Simulation summary

compound & space group & method & remark & enthalpy of mixing ΔH_mix from the I41md end members Ga2S2Se and Ga2Te2Se [meV per atom] \\
\hline
monoclinic Ga4TeS3Se2 & Cm & revTPSS & doubtful: it includes the strain energy of another functional's geometry & 3.549 \\
monoclinic Ga2TeSSe & Cc & DFT-HSE06 & doubtful: the cell and its end members may not have kept one structure & -1.102 \\